{"formula": "Zn5AuCu6", "sg": "Immm", "xc": "r2SCAN", "optical dielectric constant (real part, 633 nm)": -16, "dielectric loss factor ε″ at 633 nm wavelength": 2.8}
{"formula": "K3Cr4O12(PO4)", "sg": "Cc", "xc": "r2SCAN", "formation energy relative to the convex hull [meV/atom]": 18, "cohesive energy [eV/atom]": 4.72, "ρ_calc [g/cc]": 2.61}
{"formula": "Ti2W4Al3C3", "sg": "C2/c", "xc": "r2SCAN", "Bader volume averaged over Ti sites [Å3]": 9.4, "Bader volume averaged over W sites [Å3]": 17.7, "Bader volume averaged over Al sites [Å3]": 13.3, "Bader volume averaged over C sites [Å3]": 9.8}
{"formula": "SnLa6S5", "sg": "C2/m", "xc": "r2SCAN+rVV10", "Bader volume averaged over La sites [Å3]": 23.1, "Bader volume averaged over Sn sites [Å3]": 40.0, "Bader volume averaged over S sites [Å3]": 28.9}
{"formula": "Ru5V4Ta", "sg": "P4/mmm", "xc": "r2SCAN", "Fermi-level DOS including spin-orbit effects [per eV per atom]": 0.90, "atomisation energy per atom including spin-orbit effects [eV/atom]": 5.98}
{"formula": "C4H12N2O8P2Zn2", "sg": "P-1", "xc": "r2SCAN+rVV10", "atomic volume [A^3/atom]": 8.6}
{"formula": "Pa2CeNa3Te6", "sg": "C2/m", "xc": "r2SCAN+rVV10", "atomic volume [A^3/atom]": 32.2}
{"formula": "ScVAs", "sg": "Pnma", "xc": "r2SCAN", "Bader volume averaged over Sc sites [Å3]": 11.3, "Bader volume averaged over V sites [Å3]": 14.3, "Bader volume averaged over As sites [Å3]": 24.2}
{"formula": "Ga4IrRhSr2", "sg": "Amm2", "xc": "r2SCAN", "remark": "metallic, and in good metals electrons carry most of the heat", "B/G ratio": 2.10, "P-wave velocity VP [km s⁻¹]": 3.79, "transverse wave speed cT [km s⁻¹]": 2.04, "average sound velocity [km s⁻¹]": 2.28, "θD [K]": 245, "lower limit of lattice thermal conductivity [W/(m K)]": 0.57}
{"formula": "Na2LiGaP2", "sg": "Cmce", "xc": "r2SCAN shifted to the HSE06 gap", "long-wavelength index of refraction": 2.70, "clamped-ion dielectric permittivity ε(∞)": 7.28, "589 nm refractive index": 3.04, "long-wavelength birefringence": 0.155, "birefringence at 589 nm": 0.266, "optical absorption edge at 1 μm⁻¹ (direct transitions only) [eV]": 2.27}
{"formula": "AuCaSrP", "sg": "F-43m", "xc": "r2SCAN", "bulk modulus B [GPa]": 54}
{"formula": "BaPtZn2P", "sg": "I4mm", "xc": "r2SCAN", "mean interband ε″ (800–2500 nm)": 9.1}